Calculated properties

formula; space group; functional; remark; result
TaSi4C5; P3m1; MACE-MPA-0 (machine-learned potential); -; "shear modulus (Hill average) 102.2 GPa; Young's modulus (Hill average) 261.6 GPa; elastic constant C11 360.9 GPa; elastic constant C12 121.2 GPa; elastic constant C13 105.8 GPa; elastic constant C33 391.3 GPa"
orthorhombic CaLaCoNi; Amm2; r2SCAN+rVV10; doubtful: it includes the strain energy of another functional's geometry; energy of formation 0.06 eV per atom
orthorhombic BaSrHgSb₂; Cmc2₁; r2SCAN+D4; -; volume 35.1 Å³ per atom
cubic Li₃VSe₄; P4̄3m; GGA-PBEsol; -; "hole mass (harmonic mean over directions) 1.452 m_e; shear modulus (Hill average) 4.17 GPa; Young's modulus (Hill average) 11.04 GPa; elastic constant C11 26.32 GPa; elastic constant C12 2.39 GPa"